Calculated properties

AlGa2N3 [No. 71], +1% uniaxial strain along [001] / CHGNet 0.3.0 (machine-learned potential) / E_strain: 0.540 meV/atom / uniaxial stress (tension positive): 2.026 GPa
Pb3Ge [No. 12] / SevenNet-0 (machine-learned potential) / volume: 29.3 A^3/atom
ZnCdMg2Te4 [No. 156], P3m1 order with 40% unlike pairs / SevenNet-0 (machine-learned potential) / volume: 33.7 A^3/atom
Ti2ZrHfO8 [No. 8] / GGA-PBEsol (remark: doubtful: this method may have relaxed the cell to another structure than the given one) / electron effective mass m*: 0.86 m₀
Ta3SiGe4 [P-43m] / PET-MAD-S 1.6 (machine-learned potential) / Hill-averaged shear modulus GH: 2.01 GPa / E_VRH: 5.98 GPa / elastic stiffness constant C11: 83.81 GPa / elastic stiffness constant C12: 79.31 GPa / elastic stiffness constant C44: 1.86 GPa
LaYAl2O6 [P-3m1] / HSE / computed bandgap energy: 4.99 eV
Ga2InScN4 [No. 6], +4.5% uniaxial strain along [100], other dimensions held / GLLB-SC / computed direct band gap: 2.181 eV
β-SiC / GFN1-xTB (tight binding) (remark: doubtful: it includes the strain energy of another functional's geometry) / structural energy difference relative to the R3m form: -15.82 meV/atom
Zr2HfS3Se3 [No. 156], -3% uniaxial strain along [11-20] / r2SCAN+D3(BJ) / volume: 23.5 A^3/atom
Ge3Sn [No. 11] / GGA-PBEsol / electronic density of states near the Fermi level (within about 0.2 eV): 0.141 states/eV per atom
Sn2In4Au3 [No. 156] / GGA-PBE / electronic density of states near the Fermi level (within about 0.2 eV): 0.351 states/eV per atom
Mg2PBr [P-6m2] / r²SCAN / formation energy: -0.91 eV per atom
AlIn2NSb2 [No. 119], -1% biaxial strain in the (001) plane / LAK / volume: 26.8 A^3/atom
Sr3RbAsSe2 [No. 123], -2% biaxial strain in the (001) plane / r²SCAN / relative change in the (001) interplanar spacing: 0.397 %
GaAlS3 [No. 155] / LDA / B0: 103 GPa
VO2 [No. 74], spins alternating (100) planes / GGA-PBEsol / net magnetization: 0.00 μ_B/atom